## NbWMo2Rh2 (Imm2)
HSE06 results
density of states N(E) averaged over approximately E_F ± 0.2 eV: 0.608 states/eV per atom

## NiAu (R-3m), on the lattice of PtAu
PBEsol+SOC results
net spin moment: 0.26 Bohr magnetons per atom